First-principles data

We ran DFT-r2SCAN on Sc4SbS2 [Cmcm, #63] and found that its ΔH_f is -1.62 eV atom⁻¹.
We ran DFT-HSE06 on Nb4W2RhCu [R-3m] and found that its ΔH_f is -0.04 eV atom⁻¹.
When BaScGa2O6 [R-3, #148] is calculated with OFR2, the ΔH_f is -2.34 eV atom⁻¹.
We ran DFT (LDA) on Pb2BiSbTe5 [P1, #1] (remark: doubtful: it includes the strain energy of another functional's geometry) and found that its ΔH_f is -0.15 eV atom⁻¹.
When ordered Cs0.25Rb0.25K0.5CaBi [I4mm, #107] is calculated with DFT-HSE06, the ΔH_f is -0.81 eV atom⁻¹.
When La3Ni2C6 [I4/mmm, #139] is calculated with DFT-HSE06, the ΔH_f is 0.90 eV atom⁻¹.
We ran RPA@r2SCAN on AgCdAsS4 [I-4, #82] and found that its ΔH_f is -0.36 eV atom⁻¹.
We ran DFT-r2SCAN on NaTl2TaSe4 [I-42m, #121] and found that its ΔH_f is -0.87 eV atom⁻¹.
We ran AM05 on ScNaSnS4 [Imma] (remark: doubtful: it includes the strain energy of another functional's geometry) and found that its ΔH_f is -1.17 eV atom⁻¹.
We ran DFT-HSE06 on ordered MoZrS2.5Te1.5 [P3m1, #156] (remark: doubtful: it includes the strain energy of another functional's geometry) and found that its ΔH_f is -0.92 eV atom⁻¹.
We ran SOGGA11 on C6H14N4O4Te2 [P-1] (remark: doubtful: it includes the strain energy of another functional's geometry) and found that its ΔH_f is -0.22 eV atom⁻¹.
We ran DFT-PBEsol on Li2MgBeN2 [R3m, #160] and found that its ΔH_f is -0.68 eV atom⁻¹.